r2SCAN gives an ordered alloy with In on 1 of 16 Ge sites in Ge (Fd-3m) (neutral Ge15In cell of symmetry F-43m, in shear on (111) along [11-2], other stresses relaxed) a true shear stress at a shear strain of 21% of 5.15 GPa, a true shear stress at a shear strain of 24.5% of 5.40 GPa, a true shear stress at a shear strain of 25.9% of 5.42 GPa, a true shear stress at a shear strain of 28% of 5.38 GPa, a true shear stress at a shear strain of 31.5% of 5.35 GPa and a true shear stress at a shear strain of 35% of 5.27 GPa.

RPBE gives Rh (Fm-3m) (in shear on (001) along [110], other stresses relaxed) (remark: past the first instability in r2SCAN) a true shear stress at a shear strain of 14% of 19.1 GPa, a true shear stress at a shear strain of 17.5% of 20.7 GPa, a true shear stress at a shear strain of 18.6% of 20.8 GPa, a true shear stress at a shear strain of 21% of 20.3 GPa and a true shear stress at a shear strain of 24.5% of 18.3 GPa.

r2SCAN gives tantalum nitride (P-6m2) (WC-type structure, in shear on (11-20) along [0001], other stresses relaxed) (remark: past the first instability in r2SCAN) a true shear stress at a shear strain of 17.5% of 34.5 GPa, a true shear stress at a shear strain of 21% of 37.0 GPa, a true shear stress at a shear strain of 24.5% of 37.7 GPa and a true shear stress at a shear strain of 28% of 36.5 GPa.

RPBE predicts that AlAs (F-43m) (in shear on (111) along [-1-12], other stresses relaxed) has a true shear stress at a shear strain of 21% of 8.12 GPa, a true shear stress at a shear strain of 24.5% of 9.27 GPa and a true shear stress at a shear strain of 28% of 9.97 GPa.

PBEsol predicts that ZrC (Fm-3m) (in shear on (001) along [110], other stresses relaxed) has a true shear stress at a shear strain of 1.4% of 2.15 GPa, a true shear stress at a shear strain of 3.5% of 5.37 GPa, a true shear stress at a shear strain of 7% of 10.7 GPa, a true shear stress at a shear strain of 10.5% of 15.6 GPa, a true shear stress at a shear strain of 14% of 19.9 GPa and a true shear stress at a shear strain of 17.5% of 23.4 GPa.

PBEsol predicts that ordered O-for-N substitution (1 per 8 N sites) in aluminum nitride (P63mc) (wurtzite structure, neutral Al8N7O cell of symmetry Cm, in shear on (10-10) along [-12-10], other stresses relaxed) (remark: may be of another magnetic state; the cell distorts with no load, and only one orientation of that was followed) has a true shear stress at a shear strain of 21% of 14.9 GPa, a true shear stress at a shear strain of 22.5% of 15.0 GPa, a true shear stress at a shear strain of 24.5% of 14.8 GPa and a true shear stress at a shear strain of 28% of 13.6 GPa.

r2SCAN predicts that tantalum trialuminide (I4/mmm) (D022 structure, under a constant hydrostatic pressure of 4 GPa, in shear on (001) along [010], other stresses relaxed, stress and strain counted from the hydrostatic state) has a true shear stress at a shear strain of 21% of 19.9 GPa.

PBEsol gives titanium aluminide (P4/mmm) (L10 structure, in shear on (111) along [11-2], other stresses relaxed) a true shear stress at a shear strain of 1.4% of 0.69 GPa, a true shear stress at a shear strain of 3.5% of 1.60 GPa, a true shear stress at a shear strain of 7% of 2.79 GPa and a true shear stress at a shear strain of 10.5% of 3.84 GPa.